| Formula | Space group | Case | Theory | Remark | Result | lab value |
|---|---|---|---|---|---|---|
| barium tungstate | C2/c | point defect Ge_O, 1 in 16 | DD-RSH-CAM | doubtful: the cells may differ in a second way, such as a distortion that only some of them made, so their differences needn't come from the stated change | calculated maximum gap around the Fermi energy 3.102 eV; calculated HOMO-LUMO gap 3.102 eV | - |
| hexagonal zinc metatitanate | - | - | GW (G0W0@r2SCAN) | - | calculated maximum gap around the Fermi energy 5.177 eV; calculated HOMO-LUMO gap 5.177 eV | band gap 3.06 eV |
| ilmenite-type ZnSiO3 | R-3 | - | WC | - | calculated maximum gap around the Fermi energy 4.038 eV; calculated HOMO-LUMO gap 4.038 eV | - |
| Mg2CdZnTe4 | R3m | - | r²SCAN | - | calculated maximum gap around the Fermi energy 1.672 eV; calculated HOMO-LUMO gap 1.672 eV | - |
| Ba4Au2AsP | P2/m | - | DD-RSH-CAM | - | calculated maximum gap around the Fermi energy 1.310 eV; calculated HOMO-LUMO gap 1.310 eV | - |
| Ag2CuPTe4 | I-4 | - | r2SCAN0 | - | calculated maximum gap around the Fermi energy 1.536 eV; calculated HOMO-LUMO gap 1.536 eV | - |
| AgHgSI | P2_12_12_1 | point defect Br_I, 1 in 8 | HISS+SOC | - | calculated maximum gap around the Fermi energy 2.939 eV; calculated HOMO-LUMO gap 2.939 eV | - |
| Ga7P6Sb | R3m | point defect V_Ga× (site 6 of 7), 42-atom cell | HSE | - | calculated maximum gap around the Fermi energy 0.631 eV; calculated HOMO-LUMO gap 0.000 eV | - |
| Ruddlesden-Popper Ba2ZrO4 | - | point defect Sr_Ba, 1 in 10 | HSE | - | calculated maximum gap around the Fermi energy 4.634 eV; calculated HOMO-LUMO gap 4.634 eV | - |
| ordered Hf0.75Zr0.25O2 | Pm | point defect P_O (site 2 of 8), 1 in 16 | DD-RSH-CAM | doubtful | calculated maximum gap around the Fermi energy 2.095 eV | - |
| ordered In0.6Ga0.4N | I-4m2 | point defect P_N (next to 4 Ga), 1 in 25 | DD-RSH-CAM | - | calculated maximum gap around the Fermi energy 0.985 eV; calculated HOMO-LUMO gap 0.985 eV | - |
| boron nitride | F-43m | - | HSE | - | calculated maximum gap around the Fermi energy 5.793 eV; calculated HOMO-LUMO gap 5.793 eV | band gap 6.4 eV (cubic) |